Calculated properties

compound & space group & system & theory & computed VBM–CBM gap [eV] & experimental value \\
\hline
beta-krypton difluoride & P4$_{2}$/mnm & at 2 GPa & HSE06+D3 & 5.0 & - \\
Zn$_{4}$S$_{3}$Se & P-4m2 & - & B3PW91 & 3.4 & - \\
In$_{3}$Ga$_{3}$Al$_{4}$P$_{6}$Sb$_{4}$ & Cm & - & HSE06 & 0.3 & - \\
anatase-type tin dioxide & I4$_{1}$/amd & on the lattice of ZrO2 & HSE06@PBE & 2.9 & SnO2 (P42/mnm): band gap 3.5 eV (n-type electrode) \\
Co$_{2}$PdPtNi$_{8}$ & C2/m & - & HSE06 & 0.0 & - \\
LaZn$_{2}$GaAl & Imm2 & +1% biaxial strain in the (001) plane & rev-vdW-DF2 & 0.0 & - \\
NaLiV$_{2}$S$_{4}$ & P-3m1 & on the lattice of NaLiTa2S4 & r2SCAN & 0.3 & - \\
In3Ga2P2As3 & R3m & - & HSE06 & 0.7 & - \\